Computed values

formula, symmetry, system, method, remark, result
triclinic C18H12N2S2, "P-1, No. 2", -, HSE06+D3(BJ), -, calculated band gap 0.99 eV
orthorhombic AlO3Ti, "Pnma, No. 62", uniaxial strain ε = -1.5% along [010], SevenNet-0 (machine-learned potential), -, "energy relative to the unstrained cell 1.002 meV/atom; uniaxial stress, positive in tension -2.304 GPa"
ZrHfSe2Te2, P2/m, -, LDA, -, calculated band gap 0.00 eV
K2Sb2TeSe3, P1, -, PET-OMat-S+D3(BJ) (machine-learned potential), -, formation energy -0.64 eV per atom
mawsonite (Cu6Fe2S8Sn), -, ε_biax = +3% in the (001) plane, r²SCAN, not the ground state, strain normal to the (001) plane -3.396 %
tetragonal HgRb2Se4Sn, "I-42m, No. 121", same cell size and shape as K2HgSnSe4, HSE, -, calculated smallest direct gap 2.494 eV; hole mass (harmonic mean over directions) 0.713 m_e
orthorhombic AlIn4P4Sb, "Imm2, No. 44", ε_biax = +1.5% in the (001) plane, LAK, -, volume 27.6 Å³ per atom
trigonal Al3La2LuO9, "P3m1, No. 156", -, HSE, -, density 6.252 g/cm³; mean distance to the nearest neighbour 2.101 Å; lattice constant a 3.485 Å; lattice constant c 17.12 Å; mean distance from the Al site to its first shell of neighbours 2.147 Å